orthorhombic C1 Fe2 Ge1 La1 in Cmcm was studied in DFT (r2SCAN), where its bulk elastic modulus equals 107 GPa.
orthorhombic hafnium vanadium boride (HfV₄B₂) in Cmmm was studied in DFT (r2SCAN), where its bulk elastic modulus equals 203 GPa.
Within DFT (r2SCAN), orthorhombic Hf-Ti-Zn compound Hf₂Ti₃Zn₃ in Pmmm is found to have a bulk elastic modulus of 106 GPa.
Within r2SCAN+rVV10, rhombohedral lanthanum indium telluride (LaInTe₂) in R3̄m is found to have a bulk elastic modulus of 30 GPa.
Within DFT (r2SCAN), rhombohedral lutetium carbodiimide (Lu₂(CN₂)₃) in R32 is found to have a bulk elastic modulus of 89 GPa.
Within DFT (r2SCAN), hexagonal lanthanum aluminum vanadium sulfide (La₃AlVS₇) in P6₃ is found to have a bulk elastic modulus of 59 GPa.
Within DFT (r2SCAN), Y6PdSe3S2 in C2/m is found to have a bulk elastic modulus of 81 GPa.
Within r2SCAN+U+rVV10, FeGeF4 in C2/c is found to have a bulk elastic modulus of 26 GPa.